## intermetallic Co2Ag3Cu (space group No. 156), (11-20) slab, thickness t = 8.1 Å
r2SCAN results
γ_surf: 1.08 J m⁻²

## Pt3B2 (platinum boride) (space group No. 167), (10-10) slab, thickness t = 5.1 Å
HSE06 results
remark: doubtful: it includes the strain energy of another functional's geometry
γ_surf: 1.39 J m⁻²

## intermetallic Ti4W (space group No. 11), (001) slab, thickness t = 13.8 Å
EAM (force field) results
γ_surf: 1.47 J m⁻²

## intermetallic BaCaPb (space group No. 129), (101) slab, thickness t = 8.9 Å
WC results
remark: doubtful: it includes the strain energy of another functional's geometry
γ_surf: 0.76 J m⁻²

## USi2 (space group I41/amd), (100) surface, 5.8 Å film
r2SCAN+SOC results
γ_surf: 1.80 J m⁻²

## ZrTiC (zirconium titanium carbide) (space group No. 12), (110) slab, thickness t = 12.2 Å
SOGGA results
γ_surf: 2.86 J m⁻²

## CdZn2Te3 (cadmium zinc telluride) (space group No. 36), (100) slab, thickness t = 13.1 Å
r2SCAN results
γ_surf: 0.26 J m⁻²

## La5RuTe4 (lanthanum ruthenium telluride) (space group No. 87), (001) slab, thickness t = 6.4 Å
HSE06 results
remark: doubtful: it includes the strain energy of another functional's geometry
γ_surf: 0.43 J m⁻²

## intermetallic Ti3Nb2Al2 (space group No. 166), (0001) slab, thickness t = 13.3 Å
r2SCAN results
γ_surf: 2.53 J m⁻²

## intermetallic Ca2Ni2Zn (space group No. 71), (100) slab, thickness t = 4.1 Å
HSE06 results
remark: doubtful: it includes the strain energy of another functional's geometry
γ_surf: 0.85 J m⁻²

## RbCdGeAs2 (space group P-1), (110) surface, 12.5 Å film
r2SCAN results
γ_surf: 0.31 J m⁻²

## Co5NiAl6 (space group P2/m), (100) surface, 18.0 Å film
PET-OMAD-S (machine-learned potential) results
γ_surf: 2.17 J m⁻²

## intermetallic Co3Ni2Ag (space group No. 187), (11-20) slab, thickness t = 5.1 Å
EAM (force field) results
γ_surf: 1.71 J m⁻²

## BaIrRhP2 (barium iridium rhodium phosphide) (space group No. 119), (100) slab, thickness t = 7.8 Å
PBEsol results
remark: doubtful: the cells may differ in a second way, such as a distortion that only some of them made, so their differences needn't come from the stated change
γ_surf: 1.10 J m⁻²

## intermetallic Fe2CuAl3 (space group No. 123), (110) slab, thickness t = 6.1 Å
LDA results
remark: doubtful: it includes the strain energy of another functional's geometry
γ_surf: 2.34 J m⁻²

## Nb4NiAs (niobium nickel arsenide) (space group No. 124), (101) slab, thickness t = 5.8 Å
HSE06 results
remark: doubtful: it includes the strain energy of another functional's geometry
γ_surf: 2.21 J m⁻²